DFT results

Calculations on La2CdSi (Fm-3m) with optB88-vdW yield a density of states within about 0.2 eV of the Fermi level of 0.771 states/eV per atom and a mean Fermi velocity of 3.319 10⁵ m/s.
With OFR2, we obtain for orthorhombic La3SbTe2 (No. 71) a density of states within about 0.2 eV of the Fermi level of 0.584 states/eV per atom.
Calculations on NbWAl (Fmm2) with GGA-PBEsol yield a density of states within about 0.2 eV of the Fermi level of 0.500 states/eV per atom, a shear modulus (Hill average) of 93.63 GPa, a Young's modulus (Hill average) of 241.5 GPa, a Poisson's ratio (Hill average) of 0.290, a longitudinal speed of sound in a polycrystal of 5.529 km/s and a transverse speed of sound in a polycrystal of 3.007 km/s.
Calculations on ZrTiCu (P4/nmm) with vdW-DF2 yield a density of states within about 0.2 eV of the Fermi level of 0.784 states/eV per atom.
Calculations on tetragonal AlCu2Pt (No. 119) with GGA-PBEsol yield a density of states within about 0.2 eV of the Fermi level of 0.334 states/eV per atom, a mean Fermi velocity of 7.851 10⁵ m/s, a shear modulus (Hill average) of 57.62 GPa, a Young's modulus (Hill average) of 156.8 GPa, an elastic constant C11 of 229.9 GPa and an elastic constant C12 of 154.6 GPa.
With HSE, we obtain for tetragonal Co2NNiZn (No. 123) a density of states within about 0.2 eV of the Fermi level of 0.149 states/eV per atom, a spin polarisation near the Fermi level of -32.47 %, a shear modulus (Hill average) of 72.07 GPa, a Young's modulus (Hill average) of 189.1 GPa, an elastic constant C11 of 319.2 GPa and an elastic constant C12 of 77.35 GPa.
With MS-PBEl, we obtain for rock-salt ZrC (Fm-3m) (+1.5% biaxial strain in the (110) plane) a density of states within about 0.2 eV of the Fermi level of 0.143 states/eV per atom, an energy relative to the unstrained cell of 8.759 meV/atom and a mean in-plane stress, positive in tension of 7.113 GPa.
With WC, we obtain for Cr3N (P-6m2) (on the lattice of Co3N) a density of states within about 0.2 eV of the Fermi level of 1.234 states/eV per atom and a mean Fermi velocity of 2.245 10⁵ m/s.
Calculations on TaNb2W3C3 (P3m1) with HSEsol yield a density of states within about 0.2 eV of the Fermi level of 0.284 states/eV per atom.
Calculations on hexagonal Mg3Si2Y3Zn (No. 189) with HSE yield a density of states within about 0.2 eV of the Fermi level of 0.421 states/eV per atom.
Calculations on monoclinic CuNiO2 (No. 12) with GGA-PBEsol yield a density of states within about 0.2 eV of the Fermi level of 0.312 states/eV per atom, a mean Fermi velocity of 2.468 10⁵ m/s, a spin polarisation near the Fermi level of 82.99 % and a largest spin moment on one atom of 1.097 μB.
Calculations on hexagonal Ge2Re3Sn (No. 191) with HSE (remark: doubtful) yield a density of states within about 0.2 eV of the Fermi level of 0.565 states/eV per atom.
With WC, we obtain for tetragonal IrMo2Nb (No. 131) a density of states within about 0.2 eV of the Fermi level of 1.226 states/eV per atom.
With r²SCAN, we obtain for hcp Mg (P63/mmc) (-3.6% uniaxial strain along [11-20], other dimensions held) a density of states within about 0.2 eV of the Fermi level of 0.356 states/eV per atom, a mean Fermi velocity of 9.329 10⁵ m/s, a Drude plasma energy (mean over directions) of 7.321 eV, a resistivity times mean free path, ρλ (mean over directions) of 10.82 10⁻¹⁶ Ω m² and a uniaxial stress, positive in tension of -2.926 GPa.
With OFR2, we obtain for monoclinic GeSi5Ta2Ti (No. 5) a density of states within about 0.2 eV of the Fermi level of 0.248 states/eV per atom.
With WC, we obtain for trigonal AgAl2Cu2 (No. 156) a density of states within about 0.2 eV of the Fermi level of 0.249 states/eV per atom.
With WC, we obtain for rhombohedral NiTi2V3 (No. 166) a density of states within about 0.2 eV of the Fermi level of 0.967 states/eV per atom.
Calculations on tetragonal NTiV (No. 129) with WC yield a density of states within about 0.2 eV of the Fermi level of 0.477 states/eV per atom.
With GGA-PBEsol, we obtain for Ga5N2P2As (R3m) a density of states within about 0.2 eV of the Fermi level of 0.052 states/eV per atom.
Calculations on cubic CaInLiY (No. 216) (at the lattice parameters of CaLiScIn) with HSE12s+SOC yield a density of states within about 0.2 eV of the Fermi level of 0.504 states/eV per atom and a mean Fermi velocity of 4.407 10⁵ m/s.
With HISS, we obtain for tetragonal IrLaScSr2 (No. 123) a density of states within about 0.2 eV of the Fermi level of 0.741 states/eV per atom.
With GGA-PBEsol, we obtain for ScPdSn (F-43m) a density of states within about 0.2 eV of the Fermi level of 0.934 states/eV per atom, a mean Fermi velocity of 3.384 10⁵ m/s, a shear modulus (Hill average) of 34.64 GPa, a Young's modulus (Hill average) of 93.61 GPa, an elastic constant C11 of 155.6 GPa and an elastic constant C12 of 79.28 GPa.
Calculations on orthorhombic Ag2GeTe3 (No. 44) with r²SCAN yield a density of states within about 0.2 eV of the Fermi level of 0.176 states/eV per atom.
Calculations on LaScGa2 (P4/mmm) (-1% uniaxial strain along [001]) with optB88-vdW yield a density of states within about 0.2 eV of the Fermi level of 0.629 states/eV per atom, a mean Fermi velocity of 3.654 10⁵ m/s, an energy relative to the unstrained cell of 0.662 meV/atom and a uniaxial stress, positive in tension of -0.804 GPa.
Calculations on SrMg2InSn (I4mm) (+1.8% shear strain between [110] and [001]) with r²SCAN yield a density of states within about 0.2 eV of the Fermi level of 0.234 states/eV per atom, an energy relative to the unstrained cell of 0.972 meV/atom and a shear stress of 0.617 GPa.
With r2SCAN+SOC, we obtain for monoclinic AgGeS2Se (No. 12) (under biaxial strain of +3% in the (001) plane, other dimensions fixed) a density of states within about 0.2 eV of the Fermi level of 0.634 states/eV per atom.
With r²SCAN, we obtain for orthorhombic Nb3Ta (No. 63) (at the lattice parameters of TaW3) a density of states within about 0.2 eV of the Fermi level of 1.227 states/eV per atom.
With GGA-PBEsol, we obtain for CdHf3N4 (Pm-3m) a density of states within about 0.2 eV of the Fermi level of 0.160 states/eV per atom, a shear modulus (Hill average) of 146.6 GPa, a Young's modulus (Hill average) of 368.7 GPa, an elastic constant C11 of 491.7 GPa, an elastic constant C12 of 133.7 GPa and an elastic constant C44 of 128.3 GPa.
With r²SCAN, we obtain for CaAg (Cmcm) a density of states within about 0.2 eV of the Fermi level of 0.554 states/eV per atom and a mean Fermi velocity of 6.028 10⁵ m/s.
With HSE, we obtain for tetragonal AsFe5Si (No. 123) (ε_biax = -1% in the (001) plane) a density of states within about 0.2 eV of the Fermi level of 0.315 states/eV per atom, a spin polarisation near the Fermi level of -19.97 % and a largest spin moment on one atom of 2.730 μB.
With GGA-PBEsol, we obtain for trigonal LiTe2Ti (No. 164) a density of states within about 0.2 eV of the Fermi level of 0.551 states/eV per atom, a mean Fermi velocity of 3.040 10⁵ m/s, a spin polarisation near the Fermi level of 19.46 % and a largest spin moment on one atom of 0.500 μB.
Calculations on rhombohedral C2Sc3 (No. 166) with HISS yield a density of states within about 0.2 eV of the Fermi level of 0.171 states/eV per atom.